First-principles data

Within PET-OMat-S (machine-learned potential), the Cr-Zn compound Cr2Zn in I4/mmm (at the lattice parameters of Cr2Al) (remark: without LO-TO splitting) is found to have a highest-frequency Γ mode without LO–TO splitting of 245 cm-1. the barium oxide BaO3 in Aea2 (at 7.5 GPa) was studied in MACE-MPA-0 (machine-learned potential) (remark: doubtful: it relaxed to a cell whose proportions differ from the given one's by over 8%; without LO-TO splitting), where its highest-frequency Γ mode without LO–TO splitting equals 877 cm-1. the indium gallium aluminum arsenide In2GaAlAs4 in P-4m2 was studied in GGA-PBEsol (remark: without LO-TO splitting), where its highest-frequency Γ mode without LO–TO splitting equals 351 cm-1. Within GGA-PBEsol, Sr2YSbO6 in C2/m (remark: without LO-TO splitting) is found to have a highest-frequency Γ mode without LO–TO splitting of 742 cm-1. Within GGA-PBEsol, B19 MoPt ([010]–[001] shear strain: +1.2%) (remark: without LO-TO splitting) is found to have a highest-frequency Γ mode without LO–TO splitting of 227 cm-1. Within GGA-PBEsol, CaGeO3 perovskite in Pnma (-1.5% biaxial strain in the (100) plane) (remark: without LO-TO splitting) is found to have a highest-frequency Γ mode without LO–TO splitting of 772 cm-1. HfW2SiC4 in P3m1 was studied in r²SCAN (remark: doubtful; without LO-TO splitting), where its highest-frequency Γ mode without LO–TO splitting equals 780 cm-1. the Ba-Cd-Cu-Zn compound BaCdCu2Zn in I-4m2 (at the lattice parameters of BaCdAu2Zn) was studied in SevenNet-l3i5 (machine-learned potential) (remark: without LO-TO splitting), where its highest-frequency Γ mode without LO–TO splitting equals 92 cm-1. RbAuI2 in P63/mmc was studied in GGA-PBEsol (remark: without LO-TO splitting), where its highest-frequency Γ mode without LO–TO splitting equals 212 cm-1. BaSrZn4In2Ga2 in Amm2 was studied in r²SCAN (remark: without LO-TO splitting), where its highest-frequency Γ mode without LO–TO splitting equals 184 cm-1. SnGe3Si8 in P3m1 was studied in GFN1-xTB (tight binding) (remark: without LO-TO splitting), where its highest-frequency Γ mode without LO–TO splitting equals 451 cm-1. Within r²SCAN, In2Ga2PSb3 in R3m (remark: without LO-TO splitting) is found to have a highest-frequency Γ mode without LO–TO splitting of 334 cm-1. Within GGA-PBEsol, the W-Cr compound W3Cr in Fm-3m (remark: without LO-TO splitting) is found to have a highest-frequency Γ mode without LO–TO splitting of 253 cm-1. Ga4N3Sb in P3m1 (on the lattice of Ga4N3As) was studied in GGA-PBEsol (remark: without LO-TO splitting), where its highest-frequency Γ mode without LO–TO splitting equals 657 cm-1. Within GGA-PBEsol, the sodium lanthanum bismuth telluride Na2LaBiTe4 in P2/m (remark: without LO-TO splitting) is found to have a highest-frequency Γ mode without LO–TO splitting of 152 cm-1. CaInAsO in P63mc was studied in r²SCAN (remark: without LO-TO splitting), where its highest-frequency Γ mode without LO–TO splitting equals 564 cm-1. Within r²SCAN, the indium aluminum phosphide InAl2P3 in I-4m2 (at 6 GPa) (remark: without LO-TO splitting) is found to have a highest-frequency Γ mode without LO–TO splitting of 467 cm-1. Within PET-OMat-S (machine-learned potential), the Pd-Au-In compound PdAuIn2 in P-3m1 ((0001) plane strained biaxially by -3%) (remark: without LO-TO splitting) is found to have a highest-frequency Γ mode without LO–TO splitting of 151 cm-1. tungsten tetraboride in P63/mmc was studied in GGA-PBEsol (remark: without LO-TO splitting), where its highest-frequency Γ mode without LO–TO splitting equals 954 cm-1. the rubidium indium selenide RbInSe in Cmcm (under uniaxial strain of +2% in the [010] direction) was studied in DFT-LDA (remark: without LO-TO splitting), where its highest-frequency Γ mode without LO–TO splitting equals 192 cm-1. the Ti-Pt-Ga compound TiPt2Ga in P63/mmc was studied in r²SCAN (remark: without LO-TO splitting), where its highest-frequency Γ mode without LO–TO splitting equals 242 cm-1. the Nb-Ta compound Nb3Ta in Fm-3m was studied in GGA-PBEsol (remark: without LO-TO splitting), where its highest-frequency Γ mode without LO–TO splitting equals 210 cm-1. the cesium manganese arsenide CsMnAs in P4/nmm was studied in rVV10 (remark: not the ground state; without LO-TO splitting), where its highest-frequency Γ mode without LO–TO splitting equals 266 cm-1. Within rev-vdW-DF2, Nb7Au in P4/mmm (remark: without LO-TO splitting) is found to have a highest-frequency Γ mode without LO–TO splitting of 241 cm-1. the silver indium chloride AgInCl4 in I-4 (at 3 GPa) was studied in r²SCAN (remark: without LO-TO splitting), where its highest-frequency Γ mode without LO–TO splitting equals 326 cm-1. the La-Sc-Ni-Sn compound LaScNi2Sn2 in P-3m1 (at 3 GPa) was studied in HSE (remark: without LO-TO splitting), where its highest-frequency Γ mode without LO–TO splitting equals 243 cm-1. the potassium silver chloride K3AgCl4 in Cmmm was studied in GGA-PBEsol (remark: without LO-TO splitting), where its highest-frequency Γ mode without LO–TO splitting equals 202 cm-1. the Sc-Ta-Ru compound ScTa2Ru3 in P4/mmm was studied in PET-OMAD-S (machine-learned potential) (remark: without LO-TO splitting), where its highest-frequency Γ mode without LO–TO splitting equals 284 cm-1. Within rigid-ion Morse (force field), cubic monocalcium silicate perovskite in Pm-3m (under uniaxial strain of +1% in the [001] direction) (remark: without LO-TO splitting) is found to have a highest-frequency Γ mode without LO–TO splitting of 828 cm-1. hexagonal zirconium(II) oxide in P-62m (under uniaxial strain of -0.8% in the [1-100] direction) was studied in r²SCAN (remark: without LO-TO splitting), where its highest-frequency Γ mode without LO–TO splitting equals 535 cm-1. B2PSb in P-4m2 ([110]–[001] shear strain: +3.38%) was studied in GGA-PBEsol (remark: without LO-TO splitting), where its highest-frequency Γ mode without LO–TO splitting equals 710 cm-1. Within r²SCAN, vacancy-ordered double perovskite rubidium hexachloroplatinate(IV) in Fm-3m (remark: without LO-TO splitting) is found to have a highest-frequency Γ mode without LO–TO splitting of 339 cm-1.